Computed values

| compound | symmetry | method | remark | energy of mixing from Ba2PbO4 and Ba2SnO4 in the I4/mmm structure [meV/atom] |
|---|---|---|---|---|
| Ba4SnPbO8 | Cmmm | r2SCAN+D3(BJ) | doubtful: the cell and its end members may not have kept one structure | 0.881 |